Computed values

r2SCAN+rVV10 gives a polar o-phase (Pca21) HfO2 (111) film with 5 layers of metal ions and vacuum on both sides (polar axis c, 1×2 cell, with 1 × (F⁻ added on the positive face and O replaced by F on the negative face) per 90 Å² cell) (remark: the same calculation in HSE06 missed its lab check; the k-mesh can miss a band edge) a bulk-based ionization potential (IP) of the positive polar face of 7.22 eV and a bulk-referenced ionization potential of the negatively polarized surface of 7.93 eV.